rhombohedral PtTe2 (No. 166), spin-orbit: if heavy by the Boltzmann equation for a metal (on r²SCAN's electron-phonon coupling, with PBEsol's spin-orbit correction) => phonon-limited electrical resistivity at room temperature (r2SCAN, including any spin-orbit correction) 107.84 uOhm cm, ρph(300 K) along the best-conducting direction (r2SCAN, SOC-corrected where applicable) 99.04 uOhm cm, r2SCAN electrical resistivity anisotropy ratio (max/min, including any SOC correction) 1.32, electron MFP at room temperature (r²SCAN, incl. SOC correction if any) 6.3 nm, electron Drude lifetime τD at room temperature from r2SCAN, with spin–orbit correction if any 15.3 fs, line resistivity at 8 nm linewidth and 300 K (square cross-section, r2SCAN with any spin-orbit coupling correction) 158.7 uOhm cm
cubic Ni6ZrO8 (No. 225) by HSE06 hybrid DFT => calculated energy band gap 3.35 eV
TbScGeSiH2 (Amm2) by r2SCAN meta-GGA => bulk modulus K 91 GPa
hexagonal LaCuO2 (No. 194) by r2SCAN meta-GGA => ion-clamped dielectric constant (r²SCAN) 4.57
orthorhombic Co2Pt (No. 71), double counting: fixed, bands: r2scan, kelvin: 600 by r²SCAN+DMFT at 600 K with a fixed double counting, paramagnetic, with an assumed rate for phonons => ρ_DMFT(600 K) 28 uOhm cm
Ge3Si (Pmc21) by r2SCAN meta-GGA => ion-clamped dielectric constant (r²SCAN) 13.97
tetragonal TlAg4In3S8 (No. 115) by r²SCAN+rVV10 => bulk modulus K 62 GPa
rhombohedral Mg3Zr12N16 (No. 166) by r2SCAN meta-GGA => net magnetization 0.00 μ_B/atom